[rVV10] At3Sb in R-3: wavenumber of the lowest-lying optical phonon at the Brillouin zone centre (negative if imaginary) = 28.02 1/cm
[SevenNet-0 (machine-learned potential)] Sc-Hf-Zn compound ScHf2Zn9 in C2/m: wavenumber of the lowest-lying optical phonon at the Brillouin zone centre (negative if imaginary) = -44.34 1/cm
[r2SCAN] Pd-Au-Sn compound PdAu3Sn6 in P21/c: wavenumber of the lowest-lying optical phonon at the Brillouin zone centre (negative if imaginary) = 18.60 1/cm
[MACE-MPA-0 (machine-learned potential)] Ta-Rh-Pt compound Ta5RhPt4 in P4/mmm: wavenumber of the lowest-lying optical phonon at the Brillouin zone centre (negative if imaginary) = 40.12 1/cm
[SevenNet-0 (machine-learned potential)] Nb4AlC2P in P-6m2: wavenumber of the lowest-lying optical phonon at the Brillouin zone centre (negative if imaginary) = 71.82 1/cm
[PET-OMAD-S (machine-learned potential)] Pb7Se6Te in C2/m: wavenumber of the lowest-lying optical phonon at the Brillouin zone centre (negative if imaginary) = 23.15 1/cm
[PBEsol] GeNiP3 in Cc: wavenumber of the lowest-lying optical phonon at the Brillouin zone centre (negative if imaginary) = 101.8 1/cm
[r2SCAN] Rh3Ni in Pmmm: wavenumber of the lowest-lying optical phonon at the Brillouin zone centre (negative if imaginary) = 125.3 1/cm
[rVV10] PbGe2Br6 in C2/m: wavenumber of the lowest-lying optical phonon at the Brillouin zone centre (negative if imaginary) = 15.44 1/cm
[PBEsol] WTi2O6 in P-31m: wavenumber of the lowest-lying optical phonon at the Brillouin zone centre (negative if imaginary) = 150.8 1/cm
[PBEsol] V-W-Ru compound V5WRu4 in P4/mmm: wavenumber of the lowest-lying optical phonon at the Brillouin zone centre (negative if imaginary) = 65.78 1/cm
[PET-MAD-S 1.6 (machine-learned potential)] Ir-In-Al compound Ir3InAl2 in P4/mmm: wavenumber of the lowest-lying optical phonon at the Brillouin zone centre (negative if imaginary) = 70.72 1/cm
[r2SCAN] Pt-Ni compound Pt7Ni4 in P-1 (remark: doubtful): wavenumber of the lowest-lying optical phonon at the Brillouin zone centre (negative if imaginary) = 67.07 1/cm
[EAM (force field)] Co-Ni-Cu compound CoNiCu6 in R3m: wavenumber of the lowest-lying optical phonon at the Brillouin zone centre (negative if imaginary) = 42.98 1/cm
[PBEsol] hafnium niobium titanium oxide HfNb2TiO8 in Cmm2: wavenumber of the lowest-lying optical phonon at the Brillouin zone centre (negative if imaginary) = 76.46 1/cm
[PBEsol] vanadium cobalt nickel silicide V2CoNi2Si4 in P3m1: wavenumber of the lowest-lying optical phonon at the Brillouin zone centre (negative if imaginary) = 119.8 1/cm